{"formula": "amorphous In-Ga-Zn oxide (In:Ga:Zn = 1:4:1)", "xc": "r²SCAN", "remark": "a learned potential made the glass", "high-frequency dielectric constant": 3.75, "density [g/cm³]": 5.53}
{"formula": "Lu6MoSb2", "sg": "P-62m, #189", "case": "after r2SCAN structural relaxation", "xc": "r²SCAN + SOC", "remark": "without dispersion, so weakly bound layers or chains may lie too far apart", "(ρ₀λ)_a, constant mean free path [×10⁻¹⁶ Ω m²]": 83.5, "c-axis ρ₀λ figure of merit in the constant-mean-free-path approximation [×10⁻¹⁶ Ω m²]": 185, "ρ0λ from the directionally averaged conductivity in the constant-mean-free-path approximation [×10⁻¹⁶ Ω m²]": 102}
{"formula": "beta-N4Si3", "case": "defect pair of a vacancy on the nitrogen sublattice and a hydrogen interstitial, charge -3, spin 1/2, on the N site with 3 Si at a mean 1.74 Å, about Cs symmetry, nucleus: Si with 4 N at 1.69 to 1.77 Å, 3.41 Å from the atom with the most spin", "xc": "HSE", "remark": "the isotropic part lacks core polarization", "²⁹Si principal hyperfine coupling constant (smallest in magnitude) [MHz]": -42.1, "²⁹Si A-tensor principal component of second-largest magnitude [MHz]": -42.1, "²⁹Si principal hyperfine coupling constant of largest magnitude [MHz]": -48.7}
{"formula": "wurtzite Al0.83Sc0.17N with compensating vacancies on 4.17% of the cation sites and compensating vacancies on 4.17% of the N sites", "case": "stress-free, one quasi-random Al38Sc8N46 cell", "xc": "r²SCAN+rVV10", "mean Bader net atomic charge on aluminum [e]": 2.49, "mean Bader net atomic charge on scandium [e]": 1.88, "mean Bader net atomic charge on nitrogen [e]": -2.39}
{"formula": "gaseous WF5(NEtMe)", "xc": "PBE0-D3(BJ)", "smallest W-F interatomic distance, central atom to ligand [angstrom]": 1.854, "r_max(W–F), central atom to ligand [angstrom]": 1.874, "r(W-N) between the central atom and the ligand [angstrom]": 1.917, "intrinsic atomic orbital partial charge on the central tungsten [e]": 2.31, "q_Bader(W), central atom [e]": 3.38}
{"formula": "clean Pt(111)", "case": "reaction Hf(NMe2)4 → Hf(NMe2)3* + NMe2* (Hf(NMe2)4 = tetrakis(dimethylamido)hafnium) at a full inhibitor layer of trimethoxy(propyl)silane (bound by Si(nPr)(OMe)3 → SiC6H15O3* + ½ H2; 1.8 per nm²), 1.67 nm² supercell", "xc": "r²SCAN+rVV10", "remark": "an unconfirmed saddle", "reacting Hf···N separation at the transition state [angstrom]": 2.57, "reacting N···Pt separation at the transition state [angstrom]": 2.63}
{"formula": "Ru atom dissolved interstitially in amorphous Zn2SiO4", "case": "q = 0, ensemble mean over amorphous models, lowest-energy site in each", "xc": "r²SCAN", "remark": "not checked against measurements; a learned potential made the glass", "solution energy referenced to bulk Ru [eV]": 3.02, "solution energy referenced to the isolated Ru atom [eV]": -3.25}
{"formula": "the reaction SiH2Br* → SiH2* + Br* on Si-terminated C54-TiSi2(111)", "xc": "r²SCAN+rVV10//rev-vdW-DF2", "remark": "the same calculation in rev-vdW-DF2 missed its lab check", "activation energy from the adsorbed reactant [eV]": 0.09}
{"formula": "Ni at the Σ5 (310)[001] symmetric tilt grain boundary in bcc Mo", "case": "one solute atom per 0.78 nm²", "xc": "RPBE", "remark": "only its sign in r2SCAN was checked against measurements", "Rice-Wang ΔW_sep per solute, most favorable free-surface site on either side of the fracture (< 0 embrittling) [eV]": -0.76}
{"formula": "extra Li atom in OSG (SiCOH) with a CH3:Si ratio of 1:3", "case": "charge state q = +1, electron chemical potential at midgap, average over the cells' most stable sites", "xc": "HSE06 on r²SCAN geometries", "remark": "not checked against measurements; the glass is a bond-switching model", "solution energy referenced to the isolated Li atom [eV]": -3.25}
{"formula": "clean Ru(0001)", "case": "C atom (bonded to H and 2 C; one of 2 alike) of intact adsorbed aniline, surface coverage 0.99 nm⁻²", "xc": "PBEsol ΔSCF on r²SCAN+rVV10 geometries", "remark": "not checked against measurements", "work-function-corrected C 1s binding-energy shift (φ of the adsorbate-free surface added) relative to C bonded to H and 2 C in the free aniline molecule, with bonds of 1.39 and 1.39 Å to heavy atoms [eV]": -0.22}
{"formula": "a-InGaZnO4 (low density, 5.24 g/cc)", "case": "O atom (bonded to 1 In, 1 Ga and 1 Zn; 3.79 Å from the defect) at an O vacancy holding one H (charge -1; as H on metal; the missing O was bonded to 2 In and 2 Zn; nearest metals Zn at 2.1 Å, In at 2.2 Å, In at 2.3 Å, Zn at 2.3 Å and Ga at 3.4 Å)", "xc": "HSE06 on r²SCAN geometries", "remark": "such values missed their lab check; a learned potential made the glass; it may ionize in a larger cell; metals trap two of the electrons, and in HSE06 such forms are almost never as stable as charge +1", "¹⁷O QCC (C_Q) [MHz]": 5.05}
{"formula": "a-In–Ga–Zn–O with cation ratio In:Ga:Zn = 5:1:3", "case": "O atom (bonded to 3 In and 1 Zn; to 3 In without the defect; 3.63 Å from the defect) at an O vacancy holding one H (charge +1; as H on metal; the missing O was bonded to 3 In and 1 Zn; nearest metals Zn at 1.6 Å, In at 2.1 Å, In at 2.6 Å, Zn at 3.0 Å and In at 3.0 Å)", "xc": "LAK on r²SCAN geometries", "remark": "such values missed their lab check; a learned potential made the glass", "¹⁷O QCC (C_Q) [MHz]": 3.04}
{"formula": "gas-phase reaction Ag(dmap) → Ag + dmap", "case": "dmap: 1-dimethylamino-2-propoxo", "xc": "a collision-limit estimate on CCSD(T)//PBE0-D3(BJ)", "remark": "not checked against measurements", "log₁₀ of the upper-bound high-pressure-limit rate coefficient in s⁻¹ at 200 °C": -8.9, "log₁₀ of the upper-bound high-pressure-limit rate coefficient in s⁻¹ at 300 °C": -4.4, "log₁₀ of the upper-bound high-pressure-limit rate coefficient in s⁻¹ at 400 °C": -1.3}
{"formula": "Rh3 supported on trimethylsilylated α-cristobalite SiO2(101) with OSiMe3 and OH surface densities of 2.4 and 2.4 nm⁻², respectively", "xc": "r²SCAN+rVV10", "remark": "this method missed its lab check; reactions weren't searched for, so a lower one may exist", "energy of the surface-bond-breaking configuration relative to the lowest-energy intact configuration [eV]": -1.88}
{"formula": "gas-phase dissociative ionization e⁻ + SiMe2(NHSiMe3) → SiMe2 + NHSiMe3⁺ (rearranged) + 2 e⁻", "xc": "ωB97M-V//ωB97X-D3(BJ)", "remark": "not checked against measurements", "0 K thermochemical threshold energy [eV]": 9.19}
{"formula": "Al7N8Sc", "sg": "Cm, #8", "case": "substitutional beryllium on the aluminum site, ordered alloy, Wyckoff position 2a, coordinated by 4 N at an average distance of 1.91 Å", "xc": "r²SCAN with HSE06 band edges + a polaron self-interaction correction", "remark": "this method missed its lab check on levels", "ZPL energy for electron capture by the 0 charge state [eV]": 3.73, "E_rel (e⁻ capture at q = 0) [eV]": 0.77, "avg. phonon energy (e⁻ capture at q = 0) [meV]": 71, "Huang–Rhys factor (lower bound) for electron capture in the 0 charge state": 10.7, "classical electron capture barrier ΔEb (initial charge 0) [eV]": 2.88, "full width at half maximum of the emission band at 300 K for electron capture at charge 0 [eV]": 0.59}
{"formula": "SiCl4 precursor or reactant on an unpassivated β-Ga2O3(010) surface", "case": "associative (non-dissociative) adsorption at 0.73 nm⁻²", "xc": "HSE06-D3//r²SCAN+rVV10", "remark": "not checked against measurements; the surface is metastable, as it has a lower form; at best metastable, as a reacted form is lower in r2SCAN+rVV10", "adsorption energy, defined as E(adsorbate/surface) − E(surface) − E(free adsorbate) [eV]": -2.28}
{"formula": "Sc at the Σ11 (113)[1-10] STGB in fcc Cu", "case": "number of solute atoms per unit GB area = 1.18 nm⁻²", "xc": "r²SCAN", "remark": "this method missed its lab check", "min. E_seg, E(most stable segregation site) − E(most stable site in bulk Cu) [eV]": -0.36}
{"formula": "amorphous Al2O3 surface bearing 7.2 OH groups per nm²", "case": "inhibitor layer of (dimethylamino)dimethyl(3,3,3-trifluoropropyl)silane (bound by SiMe2(C2H4CF3)(NMe2) + H* → SiC5H10F3* + C2H7N), 1.11 nm² supercell", "xc": "ωB97M-V//r²SCAN+rVV10", "remark": "r2SCAN+rVV10 missed its lab check on layers' densities and losses; one patch of a glass that a learned potential made; the slab has a lower form", "coverage at saturation, defined by site exhaustion or by further molecules gaining over 0.5 eV less than the first [molecules per nm²]": 2.7}
{"formula": "gas-phase reaction Al(CH2CHCH2)(CH3)2 → AlH(CH3)2 + CH2CCH2", "xc": "rev-vdW-DF2//PBE0-D3(BJ)", "remark": "the same calculation in ωB97M-V missed its lab check on main-group barriers; the saddle lies below the separated products; a bond opens before this saddle, over an unknown barrier", "enthalpy of activation at 298 K for a single step [kJ/mol]": 161.1}
{"formula": "Ga- and F-doped o-ZrO2 (Pca2₁), Ga on 6.25% of cation sites and F on 3.12% of anion sites", "case": "unstressed, disorder represented by a single Zr30Ga2O62F2 quasirandom cell", "xc": "GGA-PBEsol", "⟨ε^S⟩, static relative permittivity": 26.4, "clamped static relative permittivity along a (long axis)": 22.5, "ε22(0), electronic plus ionic, at fixed strain": 28.1, "static dielectric constant along the polar c axis at fixed strain": 28.6}
{"formula": "H-covered Ge(110) surface, apart from the reacting sites", "case": "reaction NH3(g) → NH2* + H* (dissociative adsorption) at two bonded surface atoms (bare Ge and bare Ge), 1.36 nm² surface cell", "xc": "transition-state theory on HSE06-D3(BJ)//r²SCAN+rVV10 with a CCSD(T) cluster correction", "remark": "r2SCAN+rVV10 missed its lab check on barriers", "lg(r/s⁻¹) per free surface site, gas → TS, 1 Torr, 300 °C": -1.5, "lg(r/s⁻¹) per free surface site, gas → TS, 1 Torr, 400 °C": -1.0, "lg(r/s⁻¹) per free surface site, gas → TS, 1 Torr, 500 °C": -0.6, "log10 of the rate coefficient in s⁻¹ for crossing the barrier out of the adsorbed state at 300 °C": -0.4, "log10 of the rate coefficient in s⁻¹ for crossing the barrier out of the adsorbed state at 400 °C": 1.6, "log10 of the rate coefficient in s⁻¹ for crossing the barrier out of the adsorbed state at 500 °C": 3.0}
{"formula": "CH3CH2CH2CH adsorbed on Si-terminated TiSi(210) (axes b < c < a)", "xc": "r²SCAN+rVV10//rev-vdW-DF2", "remark": "the same calculation in rev-vdW-DF2 missed its lab check", "ΔE_form (ref. CH4(g) and H2(g)) [eV]": 2.43}